With HSE06 on r2SCAN+rVV10 geometries, we obtain for a free-standing (001) slab of monoclinic (P21/c) Hf$_{0.5}$Zr$_{0.5}$O$_{2}$ with 6 cation layers (alternating Hf and Zr planes, 2 HF adsorbed per 27 Å² cell on each surface) (remark: not checked against measurements; sensitive to the arrangement of H; the k-mesh can miss a band edge) an IP (surface with the higher vacuum level) of 8.87 eV, an ionisation energy on the lower-vacuum-level side of 7.57 eV, an electron affinity E$_{ea}$ of the termination with the higher vacuum energy of 3.34 eV, an electron affinity relative to the lower of the film's two vacuum levels of 2.05 eV and a theoretical energy band gap (counting any surface states) of 5.53 eV.